Simulation summary

uncovered (111) face of iridium, surface Ir atom (bonded to 9 Ir, and to Mo of the adsorbate; level with the adsorbate-free surface's top heavy atom; one of 2 alike) beside reacted Mo(CO)6 (split into C4MoO4 (on Ir) and 2 × CO (on Ir)), adsorbed at an areal density of 0.98/nm²
functional: r2SCAN on r2SCAN+rVV10 geometries
remark: other products may be lower
ground-state Bader charge of Ir: -0.11 e
Bader charge on Ir in the core-hole state, including the charge of the hole: -0.27 e